Simulation summary

crystal  space group  method  remark  result
CuLa$_{3}$O$_{6}$  P2/m  derived from AMSET without the carriers' screening of phonons (r2SCAN's bands fitted to HSE06's, with spin-orbit coupling), and from the phonons' Boltzmann equation (r2SCAN+U)  -  maximum n-type thermoelectric figure of merit at 300 K using the computed κ$_{L}$ 0.0133
Bi$_{4}$Mn$_{3}$O$_{12}$Sc  C2  r2SCAN meta-GGA  the magnetic order is undecided  maximum magnetic moment on an individual atom 3.29 Bohr magnetons; μ$_{0M}$ 0.55 T; lowest energy among non-FM spin configurations, referenced to FM 0.0 meV per magnetic atom
(102)-oriented Ag$_{2}$BaF$_{4}$ surface  Pnma  r2SCAN meta-GGA  -  E$_{surf}$ 0.46 J/m²
AgCsO$_{8}$Se$_{2}$  C2/m  derived from AMSET without the carriers' screening of phonons (r2SCAN's bands fitted to HSE06's, with spin-orbit coupling), and from the phonons' Boltzmann equation (r2SCAN)  -  n-type zT_max at 600 K with κ$_{lat}$ extrapolated from 300 K 0.295
CdMgTe$_{2}$  P$\bar{4}$m2  r2SCAN meta-GGA  -  lattice contribution to the thermal conductivity along a at 300 K (Boltzmann transport, r2SCAN functional) 6.21 W m⁻¹ K⁻¹; b-axis κ$_{l}$ at T = 300 K obtained by solving the BTE with the r²SCAN functional 6.21 W m⁻¹ K⁻¹; c-axis κ$_{lat}$ at 300 K from first-principles Boltzmann transport (r²SCAN) 5.38 W m⁻¹ K⁻¹; cutoff MFP giving half of the total lattice thermal conductivity at 300 K by the BTE with the r2SCAN meta-GGA 109.1 nm; isotopically pure average lattice thermal conductivity at 300 K (r2SCAN, BTE) 6.08 W m⁻¹ K⁻¹; Γ$_{4ph}$/Γ$_{total}$ of heat-carrying phonons at 300 K (r2SCAN, BTE) 22.0 %
In$_{2}$Rh$_{2}$Th  Cmc2$_{1}$  rev-vdW-DF2  -  volume 21.2 A^3/atom
ZrTi2SnN  Cmcm  r2SCAN meta-GGA  -  bulk modulus K 140 GPa
Fe9Al7O24  P1  r2SCAN+U  -  density 4.46 g/cm3; energy above the convex hull of competing phases 34 meV atom⁻¹
(30$\bar{3}$1)-oriented InZr$_{3}$ surface  P6$_{3}$/mmc  r2SCAN meta-GGA  -  E$_{surf}$ 1.68 J/m²
Y3AlS6  Pnnm  r2SCAN meta-GGA  -  density 4.00 g/cm3; energy above the convex hull of competing phases 21 meV atom⁻¹; E$_{coh}$ per atom 5.48 eV/atom
SSc$_{2}$Se  P4/mmm  r2SCAN meta-GGA  -  v$_{F}$ (rms) 6.99 10⁵ m/s; plasma energy along the a direction 6.08 eV; ω$_{p}$ (E ∥ b) 6.08 eV; c-axis plasma frequency 6.23 eV
cristobalite-like germanium diselenide  I$\bar{4}$2d  G0W0 from r2SCAN (with r2SCAN's spin-orbit coupling added)  -  calculated lowest direct energy gap at the G0W0 level including spin–orbit interaction 2.92 eV; calculated difference between the direct and fundamental band gaps (G0W0+SOC) 0.43 eV